isolated system of one neutral rubidium atom and one neutral cadmium atom, lowest electronic state found, relative to the separate atoms | scalar-relativistic MP2 (remark: not checked against measurements) | energy relative to the separated atoms at R = 0.9 Å 334.9 eV | energy relative to the separated atoms at R = 1 Å 210.0 eV | energy relative to the separated atoms at R = 1.1 Å 136.1 eV | energy relative to the separated atoms at R = 1.2 Å 90.76 eV | energy relative to the separated atoms at R = 1.3 Å 61.83 eV | energy relative to the separated atoms at R = 1.4 Å 42.80 eV
aqueous cleavage of the Si-H bond of Si(AsH2)(SiH3)(OH)-H (a cluster model of silicon with arsenic) by OH⁻, 3 further explicit waters, etchant at 1 mol/L, associative path | PBE0-D3(BJ)/SMD//B3LYP-D4 (remark: this method missed its lab check) | Gibbs energy change ΔG for forming the prereaction complex from the separated reactants at 25 °C -14.9 kJ/mol | ΔG‡(TS1) vs. separated reactants (Si–O formation, 25 °C) 41.5 kJ/mol | G(first intermediate, adduct) − G(separated reactants) at 25 °C 1.9 kJ/mol | G_rel(TS2) at 25 °C (Si–H bond rupture, isolated reactants = 0) 45.9 kJ/mol | Gibbs free energy change at 25 °C from the separated reactants to the second intermediate, with the bond broken and a new group bonded to the central atom 17.8 kJ/mol | G(product complex) − G(separated reactants) at 25 °C -81.0 kJ/mol
the reaction Al(N(CH3)2)(EtCp)* → Al(EtCp)* + N(CH3)2* on Al/Ni-terminated NiAl(110) | optB88-vdW//rev-vdW-DF2 (remark: this method puts whole depositions too far uphill) | ΔE_rxn (species adsorbed separately) 0.43 eV
free-standing (011) slab of monoclinic (P21/c) HfO2 with 8 cation layers, with 3 HCl taken up on each face per 37 Å² cell | r²SCAN+rVV10 (remark: not checked against measurements) | effective coordination number (ECN) in cation layer 1 from the surface, top and bottom averaged 6.0 | effective coordination number (ECN) in cation layer 2 from the surface, top and bottom averaged 6.7 | effective coordination number (ECN) in cation layer 3 from the surface, top and bottom averaged 6.7 | effective coordination number (ECN) in cation layer 4 from the surface, top and bottom averaged 6.7
the gas-phase reaction WCl5(NHMe) → WCl5 + NHMe | PBE0-D3(BJ) | R(W-N_LG) in the reactant, LG = leaving group 1.933 Å | overall Wiberg-Mayer bond order between the leaving ligand and the rest of the complex 1.14 | reciprocal of the compliance constant of the bond that breaks 369 N/m | Bader fragment charge of the leaving ligand before dissociation -0.22 e | electronic dissociation energy to unrelaxed fragments 327 kJ/mol
a-InGaZnO4 model prepared by cooling at 270 K/ps, 24 Zn atoms, defect-free, quenched sample 4 | LAK on r²SCAN geometries (remark: such values missed their lab check; a learned potential made the glass) | site-averaged absolute value of C_Q for ⁶⁷Zn (all Zn sites) 25.2 MHz | mean abs(C_Q) of ⁶⁷Zn (17 sites, Zn–O CN = 4) 24.8 MHz | mean abs(C_Q) of ⁶⁷Zn (5 sites, Zn–O CN = 5) 24.0 MHz
anatase titania (#141), iron on the titanium site, charge 0, spin 2, about D2d symmetry, nucleus: Ti with 6 O at 1.89 to 2.01 Å, 3.78 Å from the atom with the most spin, mean of 4 alike | r²SCAN on HSE06 geometries (remark: not checked against measurements; the sign means little, as η is near 1) | nuclear quadrupole coupling constant C_Q of ⁴⁷Ti -6.80 MHz
SiOCH, modeled as methylated amorphous SiO2 with 2.8 Si-CH3 and 1.4 OH per nm², reaction O-H* + Ge2H6 → O-GeH2(GeH3)* + H2, 1.45 nm² cell, gas at 10 Pa | transition-state theory on HSE06-D3(BJ)//r²SCAN+rVV10 (remark: r2SCAN+rVV10 missed its lab check on sticking probabilities; one patch of a glass that a learned potential made; the slab may have a lower form) | activation energy for reaction out of the adsorbed state from the Arrhenius equation at 250 °C 1.93 eV | log k (base 10, k in s⁻¹) for the surface reaction from the adsorbed state at 250 °C -6.7 | log10(k_−1/s⁻¹) for the reverse step at 250 °C -8.2 | log10 of the probability of reaction per gas-surface collision at 250 °C -17.8
an antiparallel bilayer of ZrSe2 sliding from AbC AcB to AbC BaC stacking, at +2% biaxial strain, sites lettered from the bottom, anions in capitals | rev-vdW-DF2 (remark: not checked against measurements; sensitive to the choice of valence shells) | shear domain wall energy (Frenkel-Kontorova model) 0.606 eV/nm | FK-model line energy of a tensile stacking boundary 0.929 eV/nm | tensile domain wall thickness in the FK model 6.55 nm
cerium-doped tetragonal-phase HfO2 (P42/nmc), doping level 18.8% of cation sites, stress-free, one quasi-random Hf26Ce6O64 cell | r²SCAN+rVV10 (remark: this method missed its lab check; the tetragonal cell is distorted, and is tetragonal only on average) | one third of the trace of the static dielectric tensor at fixed strain 28.9 | smallest principal component of the clamped static dielectric tensor 25.6 | ε_2^S (static, ε_1^S ≤ ε_2^S ≤ ε_3^S, principal values) 29.8 | largest eigenvalue of the static dielectric tensor at fixed strain 31.3
clean Ru(0001) vs. a-Si3N4 bearing 4.3 NH2/nm² and 4.3 NH/nm², initial uptake of bis(ethylcyclopentadienyl)ruthenium after the inhibitor acetylacetone (enol) (100 Pa; a full layer wherever it stays), precursor at 10 Pa | transition-state theory on r²SCAN+rVV10 (no better than guessing on published processes) (remark: this method missed its lab check on sticking probabilities; first steps on ideal surfaces, not a film's selectivity; one patch of a glass that a learned potential made; the slab has a lower form; this approach missed its lab check on selectivity; uptake on Ru(0001) is rough; uptake on Si3N4 is rough) | log10[uptake rate on Ru(0001) / uptake rate on Si3N4] at 150 °C 21.0 | log10[uptake rate on Ru(0001) / uptake rate on Si3N4] at 250 °C 16.9 | log10[uptake rate on Ru(0001) / uptake rate on Si3N4] at 350 °C 14.2
Si(100)-(2×1), with one H on each dimer atom | HSE06+D3(BJ)//r²SCAN+rVV10 (remark: a thin slab's edges, which may be those of its other face) | valence band maximum relative to the vacuum level -5.43 eV | conduction band minimum relative to the vacuum level -3.59 eV
tetragonal (P42/nmc) HfO2:Yb with Yb at a cation-site fraction of 6.25% and compensating V_O at an O-site fraction of 1.56%, stress-free, one quasi-random Hf30Yb2O63 cell | HSE06 on r²SCAN+rVV10 geometries (remark: the same calculation in r2SCAN+rVV10 missed its lab check) | ΔE relative to the polar Pca2_1 phase 41.4 meV per formula unit
titanium (#194), Bi substituting for Ti at the I2 intrinsic stacking fault on (0001) | r2SCAN | nearest-neighbour distance of Bi at the site closest to the fault plane 2.966 Å | distance between Bi and its closest neighboring atom, far from the fault 2.952 Å | V_rel (far from the fault) 6.6 Å³
pristine (001) facet of monoclinic-phase WO3, ordered monolayer of the phosphonic acid C12H27O3P (R-PO(OH)2 → RPO3H* + H*, R = dodecyl, H* on a surface anion), 1.84 molecules per nm², 1 per cell | rev-vdW-DF2 (remark: not checked against measurements; protons moved, so the layer isn't quite the equation's product) | SAM formation energy per molecule vs the unfunctionalized surface and gas-phase precursor (negative if exothermic) -2.83 eV | monolayer formation energy per unit area from the uncoated surface and the gas (negative if favourable) -5.2 eV/nm²
amorphous In-Ga-Zn oxide (In:Ga:Zn = 1:2:1), In atom (with a share of the trapped electrons; neighbours O at 2.18, 2.22, 2.32 and 2.38 Å; nearest metal Zn at 2.67 Å; 1.62 Å from the defect) at an O vacancy holding one H (charge -1; as H on metal; the missing O was bonded to 3 Ga; nearest metals In at 1.6 Å, Zn at 1.7 Å, In at 2.6 Å, Ga at 2.7 Å and Zn at 3.9 Å) | HSE06 ΔSCF on r²SCAN geometries (remark: not checked against measurements; a learned potential made the glass; metals trap two of the electrons, and in HSE06 such forms are almost never as stable as charge +1; without the cell's charged background, about 0.2 eV higher per unit of positive charge) | indium 3d core-level binding energy minus its mean value in the film without defects -0.35 eV
isolated system of one neutral arsenic atom and one neutral gold atom, lowest electronic state found, classical scattering by the repulsive part of the potential, by centre-of-mass energy | scalar-relativistic MP2 (remark: not checked against measurements) | momentum-transfer cross section at 100 eV 4.80 Å² | momentum-transfer cross section at 300 eV 3.18 Å² | momentum-transfer cross section at 1000 eV 1.80 Å² | momentum-transfer cross section at 3000 eV 0.994 Å²
the reaction OH* → H* + O* on Rh(111) precovered with 7.9 O per nm², 1.01 nm² cell | RPBE//rev-vdW-DF2 (remark: the layer rearranges into a higher form than its reference, and a lower one may exist; the search may have missed a lower arrangement of the layer) | activation energy (E_a) relative to the adsorbed reactant state 1.55 eV | transition-state energy relative to the separately adsorbed products 1.05 eV | ΔΔE_TS (covered − clean, each vs. gas phase) 1.32 eV
Si(001)-2x1:H containing one C atom in the subsurface position right below the reaction site, reaction Si3H8(g) + H* → SiH3* + Si2H6(g) (exchange with a surface group; the molecule's Si atom gives one of its own H atoms to the leaving group, and takes the surface's) at a surface Si atom, 2.36 nm² cell | r²SCAN+rVV10 (remark: the saddle covers only part of the step) | zero-point vibrational energy (ZPVE) correction to the barrier height, measured from the adsorbed state -0.08 eV | ZPE(TS) − ZPE(separated reactants) -0.05 eV
single Ca adatom on free-standing pristine graphene, where it lands | r²SCAN+rVV10 | atoms-in-molecules (AIM) charge on Ca 0.85 e | shortest Ca–C interatomic distance 2.71 Å
amorphous SiO2 on monolayer MoS2, O atom (bonded to 1 H at 0.96 Å and 1 Si at 1.61 Å with an angle of 118°; 1.1 Å into the amorphous SiO2 from the interface) in a stack | HSE06 on HSE06+D3(BJ) geometries (remark: one small model of the interface) | IAO partial charge on O in the ground state -0.86 e
rutile-type TiO2 with 1 substitutional Al on the Ti sublattice and 1 interstitial H per 8-formula-unit cell, lowest arrangement found, (110) film at 0% biaxial strain, space group P1, the ideal rutile cell's axes a ≤ b, single domain at 0 K and fixed strain | LDA (remark: the same calculation in r2SCAN+rVV10 missed its lab check; the cell is polar, so this may be a frozen ferroelectric's response; r2SCAN+rVV10 missed a lab check of how strain shifts anatase's soft mode; undoped rutile TiO2 comes out much too soft) | induced out-of-plane polarisation at a field of 1 MV/cm, in the softer sense 11.76 μC/cm² | ESD (1 MV/cm, field normal to film, softer sense) 5.15 J/cm³
gallium(III) arsenide (#216), 3-layer microtwin on (111), both faces together | HSE06 on r²SCAN geometries | electron potential-energy step across the fault, towards the cation face 0.003 eV
isolated neutral B–B diatomic system, lowest electronic state found, classical scattering by the repulsive part of the potential, by centre-of-mass energy | scalar-relativistic LDA (remark: not checked against measurements) | momentum-transfer cross section at 100 eV 0.935 Å² | momentum-transfer cross section at 300 eV 0.397 Å² | momentum-transfer cross section at 1000 eV 0.135 Å² | momentum-transfer cross section at 3000 eV 0.0383 Å²
the reaction CH3N(CH2)CH2CH(CH3)O* → CH3N(CH)CH2CH(CH3)O* + H* on Ni(111) | harmonic transition-state theory on optB88-vdW//rev-vdW-DF2 (remark: the same calculation in rev-vdW-DF2 missed its lab check on barriers) | 200 °C forward rate constant, log10(k/s⁻¹) 6.9 | 300 °C forward rate constant, log10(k/s⁻¹) 8.0 | 400 °C forward rate constant, log10(k/s⁻¹) 8.8 | log10 of the site-normalized backward rate constant in s⁻¹ at unit coverages, 300 °C 6.3
Pd_5 adsorbed on a 2D h-BN monolayer, unreacted with the surface | r²SCAN+rVV10 (remark: this method missed its lab check; a much lower form may have been missed; the flat form may be barely stable, or a saddle) | energy of the heaped or upright form less the flat-lying form -1.98 eV
gas-phase reaction ZnH(OSiMe3) → Zn + SiMe3(OH) | ωB97M-V//PBE0-D3(BJ) (remark: not checked against measurements) | ΔH‡_298K for a single step 289.7 kJ/mol | one-step activation free energy at 298 K and 1 bar 287 kJ/mol | one-step activation free energy at 500 K and 1 bar 286 kJ/mol | one-step activation free energy at 700 K and 1 bar 285 kJ/mol
gaseous SbMe2(SiMe3) | PBE0-D3(BJ) | coordination bond length Sb-C, central atom to ligand 2.168 Å | coordination bond length Sb-Si, central atom to ligand 2.582 Å | q_IAO of the central Sb 0.42 e | Bader charge of the central Sb atom 0.59 e
bare Si(100), with buckled dimers (p(2×2)) versus amorphous SiO2 with 4.1 OH per nm², initial uptake of SiH3Cl with no inhibitor, precursor at 10 Pa | transition-state theory on rev-vdW-DF2//r²SCAN+rVV10 (no better than guessing on published processes) (remark: this method missed its lab check on sticking probabilities; first steps on ideal surfaces, not a film's selectivity; one patch of a glass that a learned potential made; the slab has a lower form; this approach missed its lab check on selectivity) | log₁₀ of the uptake rate on bare Si relative to that on SiO2 (T = 400 °C) 6.2 | log₁₀ of the uptake rate on bare Si relative to that on SiO2 (T = 500 °C) 5.2
reaction Ru(PhEt)(chd)* + O* → Ru(PhEt)* + cyclo[CH(O)CH2CH2CHCHCH]* on Ru(0001), PhEt: ethylbenzene, chd: 1,3-cyclohexadiene | RPBE//rev-vdW-DF2 (remark: the path may rise further; only an estimate, as no saddle converged) | reaction barrier referenced to the separately adsorbed reactants 1.30 eV
elementary step SiH2OH* + * → SiH2* + OH* on Si-terminated Mo3Si(110) | rev-vdW-DF2 (remark: not checked against measurements) | ΔE_rxn (species adsorbed separately) 0.14 eV
fcc Cu(110) with 8.3 × 10¹⁴ O atoms/cm², randomly deposited and annealed, mean of 2 samples, 108 Å² surface cell | r2SCAN | mean Cu-O bond length between added atoms and substrate 1.91 Å